Calculated properties

Crystal  Space group  Case  Method  Result
Ge2 Si3  C2/m  -  HSE  computed smallest direct gap 1.434 eV
Mo3 Nb2 W1(010) slab  Cmm2  4.5 Å thick layer  GGA-PBEsol  density of states within about 0.2 eV of the Fermi level 1.079 states/eV per atom
fcc Sc(111) slab  -  5.4 Å thick layer  GGA-PBE  density of states within about 0.2 eV of the Fermi level 2.816 states/eV per atom
Bi4 Sb2 Te9  C2/m  sheet, number of layers: 2  PBE+D3(BJ)  ionization energy 4.86 eV